rev-vdW-DF2 gives the reaction Pt(CH3)2(Cp)* → Pt(CH3)(Cp)* + CH3* on Si-terminated PtSi(011) (axes b < a < c) (remark: this method missed its lab check; the barrier may be far too high, as the path may not begin at the reactant's lowest pose) a barrier height from the adsorbed reactant to the transition state of 0.75 eV.
r2SCAN+rVV10 on r2SCAN geometries gives (111) cleavage through a layer of substitutional P on Cu sites in Cu [Fm-3m, cubic] (4.52 P per nm² or 1 per 4 primitive cells of the plane, neutral cell, cut between atomic planes 2.06 Å apart) (remark: the same calculation in r2SCAN missed its lab check) an E_seg per P atom (bulk → relaxed cleavage surface, negative values weaken cohesion) of -0.96 eV and a relative change in relaxed work of separation with respect to the pure crystal of -18.6 %.
DFT-r2SCAN gives an O atom (bonded to 1 In, 1 Ga and 1 Zn; 2.88 Å from the defect) at an O vacancy holding one H (charge +1; as H on metal; the missing O was bonded to 1 In, 1 Ga and 2 Zn; nearest metals Ga at 1.7 Å, Zn at 2.1 Å, In at 2.5 Å, Zn at 2.8 Å and Zn at 3.5 Å) in non-crystalline In–Ga–Zn oxide with [In]:[Ga]:[Zn] = 4:2:3 (remark: not checked against measurements; a learned potential made the glass; without the cell's charged background, about 0.2 eV higher per unit of positive charge; with the core hole its sign may differ) an initial-state oxygen 1s core-electron binding energy minus its mean value in the film without defects of 0.33 eV and an initial-state O 1s core-level binding energy shift relative to the same atom in the defect-free structure of 0.07 eV.
scalar-relativistic ωB97M-V predicts that an isolated neutral Ru–Ir atom pair (lowest electronic state found, relative to the separate atoms) (remark: not checked against measurements; lacks spin-orbit coupling, which matters here) has a two-body interaction energy at 1.8 Å separation of 0.266 eV and a two-body interaction energy at 2 Å separation of -1.872 eV.
r2SCAN+rVV10 gives the removal of one surface atom as InF3(g) on OH-bearing a-InGaZnO₄ + 6.9 HF(ads)/nm² in a rearranged geometry (1.16 nm² cell) (remark: not checked against measurements; a rebuilt layer, which a real surface needn't reach; an upper bound; one patch of a glass that a learned potential made) an E_removal (easiest site found, any ligands from the surface) of 5.53 eV.
r2SCAN+rVV10 gives the reaction Ga-O + H2O → Ga-OH + H-O of one molecule with one Ga-O bond in Ga₂O₃ with an amorphous structure (at one 1.84 Å bond picked as typical, with the attacked Ga bonded to 5 O, and the leaving O to 3 Ga at angles of 99° and 129° to the bond) (remark: this method missed its lab check on reaction energies; a learned potential made the glass; other bonds change too; the search is unsure in glasses with a metal; the attacked bond doesn't fully break) a Gibbs energy of reaction Δ_rG (25 °C, all partial pressures 1 bar) of 0.14 eV, a Gibbs energy of reaction Δ_rG (400 °C, all partial pressures 1 bar) of 0.77 eV and a Gibbs energy of reaction Δ_rG (900 °C, all partial pressures 1 bar) of 1.58 eV.
RPBE//rev-vdW-DF2 gives the reaction CH4* → CH3* + H* on Rh(111) an E_TS relative to the gas-phase reactant of 1.03 eV.
PBEsol ΔSCF on r2SCAN+rVV10 geometries predicts that a C atom (in a molecule with no bond to the surface; bonded to 2 H, C and P) of intact adsorbed BuPO3H2 on OH-terminated α-cristobalite SiO₂(101) bearing 4.9 single Si–OH groups per square nanometer (coverage 0.61 per nm²) (remark: its lab check passed, but had no case like this) has a C 1s binding energy (referenced to the vacuum level of the adsorbate-free surface, calibrated to one measured line) of 290.78 eV.